DFT results

- ordered Cd0.75Zn0.25S (P-43m), (001)-plane biaxial strain: +1%, cell clamped out of plane: HSE06@PBE computed smallest valence-to-conduction band gap at the same k-point 2.237 eV
- CaPdF6 (R-3): HSE06 hybrid DFT computed smallest valence-to-conduction band gap at the same k-point 4.253 eV